First-principles data

CrSi3 in P-1, no. 2 by r²SCAN => D_calc 4.05 g/cc, formation energy with respect to competing phases 92 meV per atom, cohesive energy per atom 4.48 eV/atom, electronic density of states at the Fermi level N(EF) 0.05 per eV per atom
InCu3 in Pm-3m, no. 221 by r²SCAN => D_calc 9.18 g/cc, cohesive energy per atom 3.50 eV/atom, electronic density of states at the Fermi level N(EF) 0.276 per eV per atom
ScTiPt2 in P4/mmm by r²SCAN => D_calc 12.07 g/cc, formation energy with respect to competing phases 109 meV per atom, cohesive energy per atom 6.08 eV/atom, electronic density of states at the Fermi level N(EF) 0.68 per eV per atom
Zn3Mn4Hf2C3 in C2/m, no. 12 by r²SCAN => D_calc 8.95 g/cc, cohesive energy per atom 4.75 eV/atom, electronic density of states at the Fermi level N(EF) 0.104 per eV per atom
V3As2O9 in P4bm, no. 100 by r2SCAN+U => D_calc 4.04 g/cc, formation energy with respect to competing phases 23 meV per atom
WFeSi2 in P4/nmm by r²SCAN => D_calc 9.42 g/cc, formation energy with respect to competing phases 183 meV per atom, cohesive energy per atom 5.59 eV/atom, electronic density of states at the Fermi level N(EF) 0.44 per eV per atom
In2SnO4 in Pc by r2SCAN+rVV10 => D_calc 6.57 g/cc, formation energy with respect to competing phases 44 meV per atom, cohesive energy per atom 4.62 eV/atom
ZnYbTlCl7 in P-1, no. 2 by r²SCAN => D_calc 3.88 g/cc, formation energy with respect to competing phases 21 meV per atom, cohesive energy per atom 3.10 eV/atom, electronic density of states at the Fermi level N(EF) 0.29 per eV per atom
Fe7Sb10O18Br8 in P-1 by r2SCAN+U+rVV10 => D_calc 5.20 g/cc, formation energy with respect to competing phases -9 meV per atom
NbSnSrN3 in P2/c, no. 13 by r²SCAN => D_calc 5.70 g/cc, formation energy with respect to competing phases -2 meV per atom, cohesive energy per atom 5.20 eV/atom
Sc2InN3 in P-3m1 by r²SCAN => D_calc 5.80 g/cc, formation energy with respect to competing phases 67 meV per atom, cohesive energy per atom 5.56 eV/atom
Sr2LaO3 in I4/mmm by r²SCAN => D_calc 5.85 g/cc, formation energy with respect to competing phases 21 meV per atom, cohesive energy per atom 5.67 eV/atom, electronic density of states at the Fermi level N(EF) 0.16 per eV per atom